First-principles data

wet-etch step in which aqueous NH2O⁻ cleaves the SiC or SiCO model cluster Si(OH)2F-CH2SiH3 at the Si-C bond, with 3 extra explicit water molecules and 1 M etchant, via an associative route
functional: r²SCAN-D4/SMD//B3LYP-D4
remark: this method missed its lab check; B3LYP-D4 and ωB97M-V disagree, so the saddle may be misplaced
Gibbs energy barrier at 25 °C (largest rise from the reactants or any minimum reached first): 133.4 kJ/mol
log10 of the Eyring rate per bond in s⁻¹ (25 °C, 1 mol/L of etchant): -10.6

the aqueous cleavage of the Si-N bond of SiF3-NHSi(NH2)3 (a cluster model of silicon nitride) by water (helped by H3PO4), 3 further explicit waters, etchant at 1 mol/L, associative path
functional: LC-ωPBE-D3(BJ)/SMD//B3LYP-D4
remark: this method missed its lab check; ωB97M-V's Si-N barriers are far below those from measured etch rates
Gibbs energy barrier at 25 °C (largest rise from the reactants or any minimum reached first): 26.2 kJ/mol
log10 of the Eyring rate per bond in s⁻¹ (25 °C, 1 mol/L of etchant): 8.2

the aqueous cleavage of the Si-O bond of Si(OH)F2-OSi(OH)3 (a cluster model of SiO2) by H2F3⁻, 3 further explicit waters, etchant at 1 mol/L, associative path
functional: r²SCAN-D4/SMD//B3LYP-D4
remark: this method missed its lab check
Gibbs energy barrier at 25 °C (largest rise from the reactants or any minimum reached first): 24.7 kJ/mol
log10 of the Eyring rate per bond in s⁻¹ (25 °C, 1 mol/L of etchant): 8.5

aqueous cleavage of the Si-C bond of SiF3-CH2SiH3 (a cluster model of SiC or SiCO) by two HF molecules, associative route in 1 M pre-associated etchant with 3 extra explicit solvent waters
functional: LC-ωPBE-D3(BJ)/SMD//B3LYP-D4
remark: this method missed its lab check
Gibbs energy barrier at 25 °C (largest rise from the reactants or any minimum reached first): 142.7 kJ/mol
log10 of the Eyring rate per bond in s⁻¹ (25 °C, 1 mol/L of preassociated etchant): -12.2

oxidative attack of H2O2 on the Si–Si bond of Si(SiH3)F2–SiH3 (a cluster representing silicon) in water, explicit solvation by 4 extra waters, 1 molar etchant, oxidation in more than one elementary step
functional: ωB97M-V/C-PCM//B3LYP-D4
remark: this method missed its lab check
Gibbs energy barrier at 25 °C (largest rise from the reactants or any minimum reached first): 66.4 kJ/mol
log10 of the Eyring rate per bond in s⁻¹ (25 °C, 1 mol/L of etchant): 1.2

rupture of the Ge–N bond of GeF3-NH2 (a molecular model of the oxidised surface of germanium nitride) by the HF2⁻ anion in water, 3 additional explicit waters, etchant concentration 1 mol/L, associative mechanism, alternative to the lowest-energy path located
functional: PBE0-D3(BJ)/SMD//B3LYP-D4
remark: this method missed its lab check; rough, as a constrained structure stands in for a saddle
Gibbs energy barrier at 25 °C (largest rise from the reactants or any minimum reached first): 87.4 kJ/mol

the aqueous cleavage of the Si-O bond of Si(OH)3-OSi(OH)3 (a cluster model of SiO2) by H3PO4, no further explicit waters, etchant at 1 mol/L, an alternative to the lowest path found, associative path
functional: ωB97M-V/C-PCM//B3LYP-D4
remark: this method missed its lab check
Gibbs energy barrier at 25 °C (largest rise from the reactants or any minimum reached first): 90.4 kJ/mol

H2SO5-induced Ge–Ge bond oxidation in a Ge(GeH3)3-GeH3 cluster modeling elemental Ge under aqueous conditions, 3 extra explicit H2O, preassociated etchant at 1 mol/L, concerted oxidation
functional: ωB97M-V/SMD//B3LYP-D4
remark: this method missed its lab check; probably too high, as this functional overestimates saddles with a long O-O bond; ωB97M-V's barriers for Ge and SiGe are far above those from measured etch rates
Gibbs energy barrier at 25 °C (largest rise from the reactants or any minimum reached first): 142.5 kJ/mol
log10 of the Eyring rate per bond in s⁻¹ (25 °C, 1 mol/L of preassociated etchant): -12.2

H3PO4-mediated Mo–O bond scission in the MoO3 model cluster MoO2(OH)-OMoO2OH in water, 1 further explicit water, etchant at 1 mol/L, an alternative to the lowest path found, a path on which the metal first binds the new group
functional: ωB97M-V/C-PCM//B3LYP-D4
remark: this method missed its lab check; the metal has fewer neighbors than in many solids, so may react far more easily than its film; the metal may hold too few waters; ωB97M-V's barriers on metals are below measured ones; forms with a further bridge, which can be much lower, were left out
Gibbs energy barrier at 25 °C (largest rise from the reactants or any minimum reached first): 69.6 kJ/mol

oxidation of the Si–H bond of SiF3-H in aqueous H2O2/NH3 solution, nonconcerted oxidation, 3 additional explicit H₂O, 1 M preformed etchant complex
functional: ωB97M-V/SMD//B3LYP-D4
remark: this method missed its lab check; probably too high, as this functional overestimates saddles with a long O-O bond
Gibbs energy barrier at 25 °C (largest rise from the reactants or any minimum reached first, even off the path): 87.5 kJ/mol
log10 of the Eyring rate per bond in s⁻¹ (25 °C, 1 mol/L of preassociated etchant): -2.5

the aqueous cleavage of the Ti-O bond of TiF3-OTi(OH)3 (a cluster model of TiO2) by water, 3 further explicit waters, in pure water, hydrolysis
functional: LC-ωPBE-D3(BJ)/SMD//B3LYP-D4
remark: this method missed its lab check; the metal has fewer neighbors than in many solids, so may react far more easily than its film; the metal may hold too few waters; ωB97M-V's barriers on metals are below measured ones; forms with a further bridge, which can be much lower, were left out
Gibbs energy barrier at 25 °C (largest rise from the reactants or any minimum reached first): 47.4 kJ/mol
log10 of the Eyring rate per bond in s⁻¹ (25 °C, in pure water): 4.5

Si–H bond scission by F⁻(aq) in the silicon model cluster SiH(SiH3)2–H, with 6 extra explicit water molecules and 1 M etchant, via an associative route
functional: LC-ωPBE-D3(BJ)/SMD//B3LYP-D4
remark: this method missed its lab check
Gibbs energy barrier at 25 °C (largest rise from the reactants or any minimum reached first): 110.4 kJ/mol
log10 of the Eyring rate per bond in s⁻¹ (25 °C, 1 mol/L of etchant): -6.5

aqueous cleavage of the Si-O bond of Si(OH)2-O in the ring Si(OH)2O(SiH2O)4 (a cluster model of SiO2) by HF with HCl, associative route in 1 M pre-associated etchant with 3 extra explicit solvent waters
functional: PBE0-D3(BJ)/SMD//B3LYP-D4
remark: this method missed its lab check
Gibbs energy barrier at 25 °C (largest rise from the reactants or any minimum reached first): 62.3 kJ/mol
log10 of the Eyring rate per bond in s⁻¹ (25 °C, 1 mol/L of preassociated etchant): 1.9

the aqueous cleavage of the Si-O bond of Si(CH2OH)(OH)2-OSiH3 (a cluster model of a low-k film or a silane's monolayer) by H3PO4, 3 further explicit waters, etchant at 1 mol/L, associative path
functional: LC-ωPBE-D3(BJ)/SMD//B3LYP-D4
remark: this method missed its lab check
Gibbs energy barrier at 25 °C (largest rise from the reactants or any minimum reached first): 63.6 kJ/mol
log10 of the Eyring rate per bond in s⁻¹ (25 °C, 1 mol/L of etchant): 1.6

Si-Si bond oxidation of SiH(OSiH3)(SiH3)-SiH3 (cluster model of silicon's native oxide) by H2O2 with HCl in aqueous solution, 3 more H2O in the explicit shell, preassociated etchant at 1 mol/L, alternative to the lowest route, oxidation via several elementary steps
functional: r²SCAN-D4/SMD//B3LYP-D4
remark: this method missed its lab check
Gibbs energy barrier at 25 °C (largest rise from the reactants or any minimum reached first): 85.0 kJ/mol

aqueous oxidation of the Si-Si bond of SiH(OSiH3)(SiH3)-SiH3 (a cluster model of silicon's native oxide) by H2SO5, nonconcerted oxidation, 3 additional explicit H₂O, 1 M preformed etchant complex
functional: ωB97M-V/C-PCM//B3LYP-D4
remark: this method missed its lab check
Gibbs energy barrier at 25 °C (largest rise from the reactants or any minimum reached first): 108.8 kJ/mol
log10 of the Eyring rate per bond in s⁻¹ (25 °C, 1 mol/L of preassociated etchant): -6.3

attack of HF2⁻ in water that cleaves the In–N bond of [In(OH)3–NH2]⁻ (an anionic cluster modeling InN in an alkaline environment), explicit solvation by 3 extra H2O, etchant conc. 1 M, alternate mechanism to the lowest found, via initial addition of the new ligand to the metal
functional: ωB97M-V/SMD//B3LYP-D4
remark: this method missed its lab check; continuum solvation is poor at so high a charge; the metal has fewer neighbors than in many solids, so may react far more easily than its film; the metal may hold too few waters; ωB97M-V's barriers on metals are below measured ones
Gibbs energy barrier at 25 °C (largest rise from the reactants or any minimum reached first): 39.6 kJ/mol

the aqueous cleavage of the Ge-O bond of Ge(OH)3-OSiH3 (a cluster model of SiGe's oxide) by F⁻, 2 further explicit waters, etchant at 1 mol/L, associative path
functional: DLPNO-CCSD(T)/CBS//B3LYP-D4 plus ωB97M-V/SMD solvation
remark: this method missed its lab check
Gibbs energy barrier at 25 °C (largest rise from the reactants or any minimum reached first): 50.6 kJ/mol
log10 of the Eyring rate per bond in s⁻¹ (25 °C, 1 mol/L of etchant): 3.9

aqueous cleavage of the Si-Ge bond of Si(OH)-Ge at a corner of a ten-atom cage cut from silicon and capped with H, as on a (111) face, with Si elsewhere (a cluster model of SiGe) by HF, with 3 extra explicit water molecules and 1 M etchant, via an associative route
functional: r²SCAN-D4/SMD//B3LYP-D4
remark: this method missed its lab check; rough, as its top isn't a saddle; ωB97M-V's barriers for Ge and SiGe are far above those from measured etch rates
Gibbs energy barrier at 25 °C (largest rise from the reactants or any minimum reached first): 62.6 kJ/mol
log10 of the Eyring rate per bond in s⁻¹ (25 °C, 1 mol/L of etchant): 1.8

aqueous oxidation of the Si-H bond of Si(CH3)3-H (a cluster model of hydrogen-rich SiC or SiCO) by H2O2, single-step oxidation in 1 M etchant, 3 extra water molecules treated explicitly
functional: r²SCAN-D4/SMD//B3LYP-D4
remark: this method missed its lab check; B3LYP-D4 and ωB97M-V disagree, so the saddle may be misplaced
Gibbs energy barrier at 25 °C (largest rise from the reactants or any minimum reached first): 90.3 kJ/mol
log10 of the Eyring rate per bond in s⁻¹ (25 °C, 1 mol/L of etchant): -3.0

oxidative reaction of H2O2 with the Si–H bond of the silicon model cluster Si(SiH3)3–H in aqueous medium, explicit solvation by 2 extra waters, 1 molar etchant, oxidation in more than one elementary step
functional: ωB97M-V/C-PCM//B3LYP-D4
remark: this method missed its lab check
Gibbs energy barrier at 25 °C (largest rise from the reactants or any minimum reached first): 145.4 kJ/mol
log10 of the Eyring rate per bond in s⁻¹ (25 °C, 1 mol/L of etchant): -12.7

aqueous cleavage of the Si-O bond of Si(OH)3-OGe(OH)3 (a cluster model of SiGe's oxide) by F⁻ with NH4⁺, associative route in 1 M pre-associated etchant with 3 extra explicit solvent waters
functional: r²SCAN-D4/SMD//B3LYP-D4
remark: this method missed its lab check
Gibbs energy barrier at 25 °C (largest rise from the reactants or any minimum reached first): 40.3 kJ/mol
log10 of the Eyring rate per bond in s⁻¹ (25 °C, 1 mol/L of preassociated etchant): 5.7

the aqueous cleavage of the Si-H bond of SiH2(SiH3)-H (a cluster model of silicon) by F⁻ with NH4⁺, 3 further explicit waters, etchant at 1 mol/L, its parts already together, associative path
functional: LC-ωPBE-D3(BJ)/SMD//B3LYP-D4
remark: this method missed its lab check
Gibbs energy barrier at 25 °C (largest rise from the reactants or any minimum reached first): 97.4 kJ/mol
log10 of the Eyring rate per bond in s⁻¹ (25 °C, 1 mol/L of preassociated etchant): -4.3

aqueous cleavage of the Ga-O bond of Ga(OH)2(H2O)-OIn(OH)2(H2O) (a cluster model of an oxide of In, Ga, Zn or Sn, such as IGZO or ITO) by HF with H3O⁺, 3 extra explicit H2O, [preassociated etchant] = 1 M, via initial coordination of the entering group to the metal
functional: LC-ωPBE-D3(BJ)/SMD//B3LYP-D4
remark: this method missed its lab check; the metal has fewer neighbors than in many solids, so may react far more easily than its film; the metal may hold too few waters; ωB97M-V's barriers on metals are below measured ones; forms with a further bridge, which can be much lower, were left out
Gibbs energy barrier at 25 °C (largest rise from the reactants or any minimum reached first): 32.5 kJ/mol
log10 of the Eyring rate per bond in s⁻¹ (25 °C, 1 mol/L of preassociated etchant): 7.1